{"compound": "K2Ag2TiSe4", "space_group": "C222", "system": "neutral Se on the Ag site (site 2 of 2), 36-atom simulation cell", "method": "DD-RSH-CAM", "calculated largest energy gap near the Fermi level [eV]": 1.835, "net spin magnetisation per cell [μB]": 1, "maximum site-projected spin moment [μB]": 0.246}
{"compound": "RuSn2", "space_group": "I4/mcm", "system": "Ca substituting for Sn, 1 in 16", "method": "PET-OMat-S (machine-learned potential)", "substitutional energy [eV]": -0.44}
{"compound": "Ba6Hf3ZrO14", "space_group": "Amm2", "method": "r2SCAN", "average distance from Zr to its 6 nearest neighbors [angstrom]": 2.103}
{"compound": "Ni6Zn2N", "space_group": "Fm-3m", "method": "r2SCAN", "cell parameter a [angstrom]": 7.231, "crystal density [g/cm^3]": 8.730, "mean nearest-neighbour (NN) spacing [angstrom]": 2.007, "shortest interatomic distance [angstrom]": 1.850}
{"compound": "Ga2PAs", "space_group": "P21/m", "method": "r2SCAN", "E_form [eV atom⁻¹]": -0.33}
{"compound": "Sc5As4Se(1 1 0) slab", "space_group": "I4/m", "system": "12.1 Å thick layer", "method": "r²SCAN+D3(BJ)-ATM", "DOS near EF (about ±0.2 eV) [states/eV per atom]": 0.217}
{"compound": "TaMnPt2", "space_group": "P4/mmm", "system": "substitutional Nb impurity at the Ta site, 1 of 8 replaced", "method": "PBEsol", "remark": "doubtful: the average over energy may be far from the value at the Fermi level itself, and can even change the other way", "DOS near EF (about ±0.4 eV) [states/eV per atom]": 0.468, "DOS spin polarization near EF [%]": -41.59}
{"compound": "Ru3IrCu2Al6", "space_group": "P4mm", "system": "neutral Al vacancy (site 5 of 6), 48-atom simulation cell", "method": "PBEsol", "DOS near EF (about ±0.4 eV) [states/eV per atom]": 0.457}